Computed values

BaCuTeF (space group P4/nmm), (100) surface, 4.3 Å film by MS2 (remark: doubtful: it includes the strain energy of another functional's geometry) → surface energy σ 0.40 J m⁻²
ordered ZrS0.5Se1.5 (space group Cm), 2D form, 1 layer by r²SCAN+D3(BJ) → ionization potential 6.07 eV